First-principles data

Mg₂In₉Ga [P4/mmm, no. 123] by r²SCAN+SOC → average DOS within approximately ±0.4 eV of the Fermi level 0.434 states/eV per atom
Hf₄Nb₂TiC₇ [Imm2, no. 44], C-site N (N_C) (site 3 of 7), 1 out of 14 by DFT (r2SCAN) → average DOS within approximately ±0.4 eV of the Fermi level 0.236 states/eV per atom
Sc₂ZrGa₉ [P4/mmm, no. 123], neutral vacancy on the Ga sublattice (V_Ga) (site 4 of 4), cell size N_atoms = 24 by hybrid DFT (HSE06) → average DOS within approximately ±0.4 eV of the Fermi level 0.287 states/eV per atom
La₂Zn₂Al₃ [P2₁/m, no. 11], neutral vacancy on the Al sublattice (V_Al) (9-fold site), cell size N_atoms = 28 by hybrid DFT (HSE06) → average DOS within approximately ±0.4 eV of the Fermi level 0.436 states/eV per atom
Ba5Ag2Sn [Fmmm], neutral Ag interstitial, 32-atom cell by HSEsol → average DOS within approximately ±0.4 eV of the Fermi level 0.735 states/eV per atom
VWGeSi3 [P4mm], As substituting for Ge, 1 in 4 by hybrid DFT (HSE06) → average DOS within approximately ±0.4 eV of the Fermi level 0.244 states/eV per atom
Hf3Zr2TiN6 [P-3m1], O substituting for N (site 2 of 3), 1 in 24 by DFT (PBEsol) → average DOS within approximately ±0.4 eV of the Fermi level 0.321 states/eV per atom
HfRhPtAl [I4̄m2, no. 119], Al-site Ga (Ga_Al), 1 out of 8 by OFR2 → average DOS within approximately ±0.4 eV of the Fermi level 0.314 states/eV per atom
Ba4MgAgSn4 [Cm] by DFT (PBEsol) → average DOS within approximately ±0.4 eV of the Fermi level 0.507 states/eV per atom, E_mix (ref. Ba₂AgSn₂ and Ba₂MgSn₂, both C2/m) 2.947 meV per atom
ScHfN₂ [P6₃/mmc, no. 194], N-site O (O_N), 1 out of 16 by HISS → average DOS within approximately ±0.4 eV of the Fermi level 0.234 states/eV per atom
TaWS₂Se₂ [R3m, no. 160] by optB88-vdW → average DOS within approximately ±0.4 eV of the Fermi level 0.369 states/eV per atom
Zr₃V₃C [Fd3̄m, no. 227], vanadium-site Bi (Bi_V) (site 2 of 2), 1 out of 12 by WC → average DOS within approximately ±0.4 eV of the Fermi level 1.215 states/eV per atom
MgZnGa₆ [P4/mmm, no. 123] by DFT (PBEsol) → average DOS within approximately ±0.4 eV of the Fermi level 0.370 states/eV per atom
Au₂InAl₃ [P4̄m2, no. 115], In-site Mg (Mg_In), 1 out of 4 by DFT (r2SCAN) → average DOS within approximately ±0.4 eV of the Fermi level 0.295 states/eV per atom
TiV₄W [F4̄3m, no. 216], vanadium-site Hf (Hf_V), 1 out of 16 by DFT (r2SCAN) → average DOS within approximately ±0.4 eV of the Fermi level 1.234 states/eV per atom
2H-TaS₂ by mBEEF → average DOS within approximately ±0.4 eV of the Fermi level 0.621 states/eV per atom
FeCo3 [P4/nmm] by DFT (r2SCAN) → average DOS within approximately ±0.4 eV of the Fermi level 0.711 states/eV per atom, spin polarization near the Fermi level -64.66 %, maximum spin magnetic moment on a single atom 3.005 μB
Fe₄PdNi₇ [P1̄, no. 2] by r²SCAN+rVV10 → average DOS within approximately ±0.4 eV of the Fermi level 0.777 states/eV per atom, spin polarization near the Fermi level -64.72 %, maximum spin magnetic moment on a single atom 3.103 μB
TiTaCr₄ [F4̄3m, no. 216], Ti-site Zr (Zr_Ti), 1 out of 4 by DFT (LDA) → average DOS within approximately ±0.4 eV of the Fermi level 0.810 states/eV per atom
TiVO4 [I41md] by DFT (LDA) → average DOS within approximately ±0.4 eV of the Fermi level 0.377 states/eV per atom, spin polarization near the Fermi level 56.95 %, maximum spin magnetic moment on a single atom 0.910 μB
ZrAgAl [P31m, no. 157] by DFT (LDA) → average DOS within approximately ±0.4 eV of the Fermi level 0.567 states/eV per atom
Ca₂In₅Ga [I4/mmm, no. 139], In-site Sn (Sn_In) (next to 4 Ca, 2 Ga and 6 In), 1 out of 20 by MVS → average DOS within approximately ±0.4 eV of the Fermi level 0.421 states/eV per atom
CaMnRhP₂ [I4̄m2, no. 119], neutral vacancy on the Rh sublattice (V_Rh), cell size N_atoms = 25 by N12 → average DOS within approximately ±0.4 eV of the Fermi level 0.619 states/eV per atom
PtPdAl [Pnma, no. 62] by DFT (PBEsol) → average DOS within approximately ±0.4 eV of the Fermi level 0.340 states/eV per atom